DFT results

crystal & symmetry & case & method & remark & result \\
\hline
diamond cubic Si & Fd-3m & interstitial Si, charge -1, spin 1/2, about C2v symmetry, nucleus: Si with 4 Si at 2.29 to 2.46 Å, part of the defect and with the most spin, mean of 2 alike & HSE & probably depends on the cell's size; sensitive to the k-mesh; the isotropic part lacks core polarization & ²⁹Si principal hyperfine coupling constant (smallest in magnitude) 3.23 MHz; ²⁹Si A-tensor principal component of second-largest magnitude 4.25 MHz; ²⁹Si principal hyperfine coupling constant of largest magnitude -47.0 MHz \\
amorphous InGaZnO4 & - & Ga atom (bonded to 5 O; 3.12 Å from the defect) at interstitial H (charge -1; as H on metal; nearest metals Zn at 1.6 Å, Zn at 1.7 Å, Zn at 3.0 Å, Ga at 3.1 Å and Zn at 3.2 Å) & r²SCAN & such values missed their lab check; a learned potential made the glass; usually not the lowest form at this charge & ⁷¹Ga C_Q -13.9 MHz; asymmetry parameter η of the electric field gradient tensor 0.70 \\